Computed values

the RPA on formation and cohesion (on r2SCAN's orbitals) predicts that scandium(III) sulfide (Sc2S3) in R-3 has an energy of formation from the elements within the RPA of -2.15 eV per atom and a cohesive energy in the random-phase approximation of 5.37 eV per atom. Experimentally, Sc2S3 (Fddd) has a formation enthalpy of -1171.5 kJ/mol (298 K) and a cohesive energy of 5.71 eV per atom (heats of formation).
r2SCAN+rVV10 gives FeSnAs (iron tin arsenide) in P-3m1 an enthalpy of formation of -0.05 eV per atom.